Calculated properties

Formula & Space group & Case & Method & Remark & Result \\
\hline
ferroelectric LiNbO3 & - & rhodium dopant on a niobium site (Rh_Nb) & r²SCAN with HSE06 band edges & a further charge may be stable; a lower state may be missing & minimum stable charge q_min -3 e \\
reaction MoI4(gas) + 12 SiH2Cl2(gas) ⟶ MoSi2(solid) + 8 SiHCl3(gas) + 2 SiI2(gas) + 8 H2(gas) & - & - & ωB97M(2) with measured sublimation enthalpies and rev-vdW-DF2's formation energy of the solid & the same calculation in ωB97M-V missed its lab check & reaction enthalpy at 298 K -1.44 eV \\
wurtzite GaN & P63mc & Ca on Ga's site next to Sn on Ga's site, charge +1, spin 1/2, about C1 symmetry, nucleus: Ga with 4 N at 1.92 to 1.99 Å, 1.99 Å from the atom with the most spin & DD-PBE0 on HSE06 geometries & the isotropic part lacks core polarization & isotropic hf interaction constant a of ⁶⁹Ga -77.5 MHz; Ga-69 dipolar hyperfine constant A_dip (A∥ = A_iso + 2A_dip) -1.99 MHz \\
molybdenite (MoS2) & P63/mmc & carbon dopant on a sulfur site (C_S), 2H phase, experimental lattice constants, charge state -1, C_3v symmetry & r2SCAN & - & average C–Mo bond length over 3 bonds to the defect C 2.043 Å; total magnetic moment (spin contribution) 1 μ_B \\
an extra Ru atom in amorphous Ge2As3Se5 & - & charge -1, Fermi level at mid-gap, mean over cells' lowest sites & r²SCAN+rVV10 on r²SCAN geometries & not checked against measurements; a learned potential made the glass; the guest binds to a flaw of the glass in some cells; the glass settled further in some cells & dissolution energy relative to bulk Ru 0.24 eV; E_sol (ref. free Ru atom) -6.43 eV \\
wurtzite Ga0.67Sc0.33N(0001) slab between two CoAl(110) contacts held at equal potential & - & 8 cation planes thick, ordered alloy with zigzag chains of the rarer cation, CsCl-type CoAl strained to fit the film, abrupt single-domain model, at the interface that the polarization points away from & r²SCAN+rVV10 & not checked against measurements; the electrode is strained by up to 6.6% & N_contacts/A for Sc(film)–Co(electrode) 7.0 per nm²; d_min(Sc_film–Co_electrode) 2.62 Å; ⟨d⟩ of Sc(film)–Co(electrode) contacts 3.01 Å; N_contacts/A for Ga(film)–Co(electrode) 4.7 per nm²; d_min(Ga_film–Co_electrode) 2.65 Å; ⟨d⟩ of Ga(film)–Co(electrode) contacts 2.74 Å \\
amorphous Al2O3 with 7.2×10¹⁴ F atoms/cm² & - & ligand transfer F* + SiCl3(CH3) → Cl* + SiFCl2(CH3), which hands Cl to a top Al atom (originally bonded to 2 O and 2 F), A = 1.11 nm² per surface cell & RPBE//r²SCAN+rVV10 & not checked against measurements; one patch of a glass that a learned potential made; the surface is metastable, as it has a lower form & E(most strongly bound state found) − E(separated reactants) -0.24 eV; ΔE (most strongly bound state found → separated products) 0.09 eV \\
0.5 ML O(3-fold hollow)/Mo(110)-(2×1) & - & surface Mo atom (bonded to 2 O and 10 Mo, and to N of the adsorbate; 0.9 Å below the adsorbate-free surface's top heavy atom) beside reacted Hf(NEt2)4 (split into C12H30HfN3 (on O) and C4H10N (on Mo)), areal coverage of 0.55 per square nanometer & r²SCAN+rVV10 & other products may be lower & shortest Mo–O bond 2.09 Å; max. Mo-O bond distance 2.14 Å; smallest bonded Mo–Mo distance 2.56 Å; longest Mo-Mo bond distance 3.32 Å; surface–adsorbate Mo–N bond length 2.26 Å \\
CuAu-type In0.5Ga0.5As & - & sulfur-vacancy pair (S_As–v_Ga), ordered alloy, ground-state structure in each charge state & DD-r²SCAN & not checked against measurements & lowest eigenvalue of the elastic dipole tensor in charge state -2, with the Fermi level at the VBM (positive for lattice expansion) -8.3 eV; middle of the three eigenvalues of the elastic dipole P, charge state q = -2, Fermi level pinned at the VBM, P > 0 for expansion -6.1 eV; elastic dipole tensor, max. principal value (q = -2, EF at VBM, > 0 for expansion) -4.2 eV \\
a shorted capacitor of wurtzite GaN (0001) between VO2-ended SrVO3(001) electrodes & - & 8 cation planes thick, cubic perovskite SrVO3 strained to fit the film, abrupt single-domain model & LDA on r²SCAN+rVV10 geometries & not checked against measurements; an electrode reconstructed; sensitive to spin; a band edge is near the Fermi level in r2SCAN+rVV10, so carriers may spill into the film & out-of-plane internal field E_int in the film (positive if parallel to the polarization) -8.2 MV/cm \\
MgZn7Se8 & F-43m & interstitial Au, an ordered alloy & HSE06 & a lower state may be missing; spin-orbit coupling matters here, and is left out; less sure for a partly filled d or f shell; the host's gap may be too narrow; this method missed its lab check & (+/0) CTL above the VBM 2.47 eV; (+/0) CTL below the CBM 0.03 eV \\
monoclinic HfO2 & P21/c & Y on Hf's site next to interstitial H, charge +1, spin 1/2, about C1 symmetry, nucleus: Y with 7 O at 2.16 to 2.39 Å, part of the defect, 2.39 Å from the atom with the most spin & HSE06 & the isotropic part lacks core polarization & smallest-magnitude principal component of A(⁸⁹Y) 2.45 MHz; intermediate-magnitude principal value of the ⁸⁹Y hyperfine tensor 2.64 MHz; ⁸⁹Y principal hyperfine coupling constant (largest in magnitude) 2.79 MHz \\
polar orthorhombic (Pca21) HfO2 with Sr on 6.25% of the cation sites and compensating vacancies on 3.12% of the O sites & - & (001) film at 0% biaxial strain, one quasi-random Hf30Sr2O62 cell, uniform polarization reversal through the tetragonal structure & r²SCAN+rVV10 & not checked against measurements; the tetragonal structure is distorted & polarization reversal barrier 74.2 meV per formula unit; end-point energy difference of the switching path (final minus initial) at fixed dopant arrangement 68.8 meV per formula unit; spontaneous polarization Ps (half the switched charge along c) 41.0 μC cm⁻² \\
Q³ α-cristobalite SiO2(101) surface (4.9 SiOH nm⁻²) & - & band of the O-H stretch of weakly hydrogen-bonded OH bonded to Si (the lower in wavenumber of 2 such; one mode per cell) at the reacting site before the step O-SiMe3* + ZrCl4 → O-ZrCl3* + SiMe3Cl (earlier: SiMe3(NMe2) binds at O-H and loses NMe2 as HNMe2), A_cell = 1.6 nm² & rev-vdW-DF2 & - & mean length of the bonds involved in the stretch 0.981 Å \\
the reaction 5 TiF4(g) + 13 SiH3N(CH3)2(g) → Ti5Si3(s) + 13 CH3NCH2(g) + 10 SiF2(g) + 26 H2(g) & - & - & r²SCAN+rVV10//rev-vdW-DF2 & this method missed its lab check, putting depositions too far uphill & ΔEel for the reaction 35.23 eV; reaction Gibbs energy at 200 °C with all gaseous species at partial pressures of 1 bar 12.56 eV; reaction Gibbs energy at 300 °C with all gaseous species at partial pressures of 1 bar 8.56 eV; reaction Gibbs energy at 400 °C with all gaseous species at partial pressures of 1 bar 4.52 eV \\
amorphous ternary oxide containing indium and zinc in a mole ratio of 2 to 1 & - & O atom (neighbours In at 2.04 Å (which has 5 O), In at 2.16 Å (5 O), In at 2.17 Å (5 O)), quenched, defect-free, sample ID 7, 1 eV broadening applied, energy calibrant: measured ZnO peak & r²SCAN with half a core hole & not checked against measurements; a learned potential made the glass & X-ray absorption cross-section σ at O K-edge peak 1 of 3 1.17 Mb; maximum cross-section σ_max of O K-edge absorption peak 2 of 3 1.03 Mb; O K-edge XANES intensity at the top of peak 3 of 3 (as a cross section) 0.42 Mb \\
4H-SiC & P63mc & arsenic-nitrogen pair (As_Si–N_i), ground-state configuration in each charge state & DD-r²SCAN & not checked against measurements & lowest eigenvalue of the elastic dipole tensor in charge state +1, with the Fermi level at the VBM (positive for lattice expansion) 9.6 eV; middle of the three eigenvalues of the elastic dipole P, charge state q = +1, Fermi level pinned at the VBM, P > 0 for expansion 12.4 eV; elastic dipole tensor, max. principal value (q = +1, EF at VBM, > 0 for expansion) 36.0 eV \\
amorphous In-Ga oxide (In:Ga = 2:1) & - & In atom (bonded to 6 O at 2.10 to 2.60 Å), defect-free, quenched sample 3 & HSE06 on r²SCAN geometries & such values missed their lab check, which had only other elements; a learned potential made the glass & nuclear quadrupole interaction constant C_Q(¹¹⁵In) 125 MHz \\
(2×1)-reconstructed Ge(100) surface with one Ge–OH and one Ge–H per dimer, all Ge–OH on the same side of the row & - & surface Ge atom (bonded to O and 2 Ge, and to F of the adsorbate; 1.5 Å below the adsorbate-free surface's top heavy atom) beside reacted NF3 (split into F2N (on Ge) and F (on Ge)), areal coverage of 0.78 per square nanometer & PBEsol ΔSCF on r²SCAN+rVV10 geometries & a 3p hole stands in for the 3d one; other products may be lower & Ge 3d5/2 binding energy (referenced to the vacuum level of the adsorbate-free surface, calibrated to one measured line) 34.86 eV; XPS chemical shift of Ge 3d5/2 from the substrate component 0.99 eV \\
p(2×2)-O on Ru(0001) at a quarter monolayer in hcp hollows & - & band of the Ru-O stretch of O bonded to four Ru (one mode per cell) at the reacting site after the step RuCp2 → Ru(C5H5)* + C5H5*, A_cell = 1.0 nm² & r²SCAN+rVV10 & the product may have lower forms & mean length of the bonds involved in the stretch 2.045 Å; longitudinal interatomic force constant (Cartesian IFC) of the bond 7.7 eV/Å² \\
amorphous ternary oxide containing indium and gallium in a mole ratio of 1 to 1 & - & O atom (neighbours Ga at 1.96 Å (which has 5 O), In at 2.11 Å (6 O), In at 2.19 Å (6 O), In at 2.27 Å (5 O); 2.09 Å from the defect) at an O vacancy (charge 0; the missing O was bonded to 2 In and 2 Ga; nearest metals Ga at 1.3 Å, In at 1.9 Å, In at 2.2 Å, Ga at 2.6 Å and Ga at 3.6 Å) & r²SCAN ΔSCF & not checked against measurements; a learned potential made the glass & oxygen 1s core-level binding energy minus its mean value in the film without defects -0.24 eV \\
beta-Si3N4 & - & hafnium-vacancy pair (Hf_Si–v_N), at the N site with 3 Si neighbors (average distance 1.73 Å), spin moment 0 μB in the -1 charge state and 1 μB in the -2 charge state, with the -2 charge state in a metastable structure & HSE06 & such barriers missed their lab check, and real ones can be far lower & classical barrier for electron capture at charge state -1 (configuration-coordinate diagram) 0.01 eV; Marcus barrier for electron capture in charge state -1 0.01 eV \\
monoclinic Ga2O3 & - & iron-lithium pair (Fe_Ga–Li_Ga), charge +1, spin 3, on the Ga site with 4 O at a mean 1.84 Å and the Ga site with 6 O at a mean 2.00 Å, about C1 symmetry, nucleus: Ga with 4 O at 1.82 to 1.90 Å, 5.42 Å from the atom with the most spin & PBEsol on HSE06 geometries & not a gapped ground state in this method; the sign means little, as η is near 1 & nuclear quadrupole coupling constant (NQCC) of gallium-69 18.4 MHz \\
reaction IrCp(CO)2* → Ir(CO)2* + (Cp)* on Ir(111) precovered with 1.2 (Cp) per nm² & - & lateral cell area: 1.61 nm² & optB88-vdW//rev-vdW-DF2 & the same calculation in rev-vdW-DF2 missed its lab check on clean surfaces' barriers & transition-state level on the energy profile, with the gas-phase reactant as zero -2.77 eV; ΔEa,app (covered − clean), with gas-phase reference states 0.25 eV \\